Simulation summary

gas-phase dissociative ionization e⁻ + Cu(nacnac)(CO) → Cu(nacnac)⁺ + CO + 2 e⁻, nacnac: N,N'-dimethyl-2,4-pentanediiminato by PBE0-D3(BJ)//ωB97X-D3(BJ) (remark: not checked against measurements) -> thermodynamic threshold (T = 0 K) 8.07 eV